Calculated properties

PBE+U gives pseudobrookite ferric titanate a largest spin moment on one atom of 4.144 μB. PBE gives PbTi2SnO6 [P4/mmm] (remark: doubtful) a mean electron effective mass of 0.65 electron masses.